Computed values

At the mBEEF level, D019 WIr3 ((11-20) in-plane biaxial strain of +0.8%) shows an average DOS within approximately ±0.2 eV of the Fermi level of 0.523 states/eV per atom.

At the optB88-vdW level, hexagonal WN [P-6m2, No. 187] shows an average DOS within approximately ±0.2 eV of the Fermi level of 0.527 states/eV per atom and an average band velocity magnitude at EF of 6.919 10⁵ m/s.

According to optB88-vdW, WCo7 [Fm-3m] has an average DOS within approximately ±0.2 eV of the Fermi level of 1.118 states/eV per atom, a spin polarization P close to the Fermi level of -46.82 % and a maximum local spin moment of 1.775 μB.

At the BEEF-vdW level, Y2ZnIn [Fm-3m] shows an average DOS within approximately ±0.2 eV of the Fermi level of 0.744 states/eV per atom, an average band velocity magnitude at EF of 3.107 10⁵ m/s and an energy difference ΔE with respect to the P4/mmm phase of 14.35 meV atom⁻¹.

According to WC, Al4N3P [Amm2, No. 38] has an average DOS within approximately ±0.2 eV of the Fermi level of 0.059 states/eV per atom.

At the BLYP level, Mg2Sc2Ti [I4/mmm, No. 139] (+0.75% shear, axes [001] and [110]) shows an average DOS within approximately ±0.2 eV of the Fermi level of 0.885 states/eV per atom.

At the BEEF-vdW level, Os2Co3Ge [P-3m1, No. 164] shows an average DOS within approximately ±0.2 eV of the Fermi level of 1.357 states/eV per atom, a spin polarization P close to the Fermi level of -34.67 % and a maximum local spin moment of 0.795 μB.

At the mBEEF level, Mn3Co4Ga [P4/mmm, No. 123] shows an average DOS within approximately ±0.2 eV of the Fermi level of 0.745 states/eV per atom, a spin polarization P close to the Fermi level of 62.33 % and a maximum local spin moment of 3.075 μB.

At the DFT-r2SCAN level, Nb3MoN4 [P-6m2, No. 187] ((0001) in-plane biaxial strain of +0.5%) shows an average DOS within approximately ±0.2 eV of the Fermi level of 0.273 states/eV per atom, an E(ε) − E(0) of 1.445 meV atom⁻¹ and a mean in-plane stress σ∥ (positive = tensile) of 3.659 GPa.

At the DFT-r2SCAN level, V5CrFe4 [P4/mmm] (remark: doubtful) shows an average DOS within approximately ±0.2 eV of the Fermi level of 0.628 states/eV per atom, a spin polarization P close to the Fermi level of 13.58 %, a maximum local spin moment of 2.520 μB and an element-resolved orbital moment for the most magnetic element of 0.043 μB.

According to DFT-PBEsol, Zr3NiO [Cmcm, No. 63] (under uniaxial strain of -0.5% in the [100] direction) has an average DOS within approximately ±0.2 eV of the Fermi level of 0.667 states/eV per atom, an E(ε) − E(0) of 0.270 meV atom⁻¹ and a uniaxial stress (tension positive) of -1.121 GPa.

At the DFT (LDA) level, Si4C3Ge [Pm, No. 6] (+1.2% shear, axes [100] and [010]) shows an average DOS within approximately ±0.2 eV of the Fermi level of 0.125 states/eV per atom.

According to DFT-HSE06, IrNiCu5 [Cm, No. 8] has an average DOS within approximately ±0.2 eV of the Fermi level of 0.372 states/eV per atom.

According to SOGGA, MgPt4Zn3 [I4/mmm, No. 139] ((100) in-plane biaxial strain of -1.2%) has an average DOS within approximately ±0.2 eV of the Fermi level of 0.218 states/eV per atom, an E(ε) − E(0) of 3.443 meV atom⁻¹ and a mean in-plane stress σ∥ (positive = tensile) of -3.241 GPa.

According to DFT-PBEsol, Co4Pd3Cu [Immm] has an average DOS within approximately ±0.2 eV of the Fermi level of 1.013 states/eV per atom, a spin polarization P close to the Fermi level of -77.81 % and a maximum local spin moment of 1.839 μB.

According to DFT-r2SCAN, Co3Si2 [R-3m, No. 166] (lattice parameters set to Co3Ge2 values) has an average DOS within approximately ±0.2 eV of the Fermi level of 0.630 states/eV per atom, a spin polarization P close to the Fermi level of -59.01 % and a maximum local spin moment of 0.641 μB.

At the MS2 level, VW3 [Immm] shows an average DOS within approximately ±0.2 eV of the Fermi level of 0.397 states/eV per atom and an average band velocity magnitude at EF of 7.090 10⁵ m/s.

According to LDA (VWN), PtLi7 [Fm-3m] (remark: doubtful: the k-mesh, or the interpolation on it, may be too coarse) has an average DOS within approximately ±0.2 eV of the Fermi level of 0.356 states/eV per atom.

According to v2-sregTM, ZrSnSe2Te2 [P-3m1, No. 164] (lattice parameters set to ZrPtSe2Te2 values) has an average DOS within approximately ±0.2 eV of the Fermi level of 0.210 states/eV per atom.

According to WC, Hf3Ga2 [P4/mbm, No. 127] (+3% (001) biaxial strain, out-of-plane dimension fixed) has an average DOS within approximately ±0.2 eV of the Fermi level of 1.100 states/eV per atom.

According to TPSS, CdHg4Se2Te3 [C2/m, No. 12] (at 6 GPa) has an average DOS within approximately ±0.2 eV of the Fermi level of 0.453 states/eV per atom.

According to PBEsol+SOC, Co3Ni [P63/mmc] (at 8 GPa) has an average DOS within approximately ±0.2 eV of the Fermi level of 0.650 states/eV per atom, a maximum local spin moment of 1.591 μB and a largest single-atom μ_orb (magnitude) of 0.063 μB.

At the DFT-PBEsol level, La3Cu2Zn4 [C2/m, No. 12] (+3.6% shear, axes [100] and [010]) shows an average DOS within approximately ±0.2 eV of the Fermi level of 0.763 states/eV per atom, an E(ε) − E(0) of 2.288 meV atom⁻¹ and a tangential stress of 0.965 GPa.

According to DFT-r2SCAN, Pd5ZnBi [P4/mmm, No. 123] has an average DOS within approximately ±0.2 eV of the Fermi level of 0.509 states/eV per atom.

At the DFT (LDA) level, Ta7Ir [Pm-3, No. 200] shows an average DOS within approximately ±0.2 eV of the Fermi level of 0.880 states/eV per atom.

At the mBEEF level, ZrTiTe4 [P2/m, No. 10] ((100) in-plane biaxial strain of +2.4%) (remark: doubtful: the average over energy may be far from the value at the Fermi level itself, and can even change the other way) shows an average DOS within approximately ±0.2 eV of the Fermi level of 0.311 states/eV per atom.

At the DFT-PBEsol level, Eu2BiSb2 [Immm, No. 71] (at 0.5 GPa) shows an average DOS within approximately ±0.2 eV of the Fermi level of 1.947 states/eV per atom, a spin polarization P close to the Fermi level of 82.33 % and a maximum local spin moment of 6.519 μB.

According to r²SCAN+rVV10, HfZrMoTe6 [P3m1, No. 156] has an average DOS within approximately ±0.2 eV of the Fermi level of 0.367 states/eV per atom.

According to DFT-r2SCAN, HfTiTe4 [C2/m] has an average DOS within approximately ±0.2 eV of the Fermi level of 0.319 states/eV per atom.

According to revTPSS, Sn3CdS4 [Pm-3m, No. 221] (-2.4% (001) biaxial strain, out-of-plane dimension fixed) has an average DOS within approximately ±0.2 eV of the Fermi level of 0.150 states/eV per atom.

At the DFT-r2SCAN level, BaRh3Sn2 [P6/mmm, No. 191] (-3% (11-20) biaxial strain, out-of-plane dimension fixed) shows an average DOS within approximately ±0.2 eV of the Fermi level of 0.279 states/eV per atom, an E(ε) − E(0) of 39.08 meV atom⁻¹ and a mean in-plane stress σ∥ (positive = tensile) of -10.70 GPa.

At the DFT-r2SCAN level, Dy2SbO2 [I4/mmm] shows an average DOS within approximately ±0.2 eV of the Fermi level of 0.663 states/eV per atom, a spin polarization P close to the Fermi level of -81.16 % and a maximum local spin moment of 4.799 μB.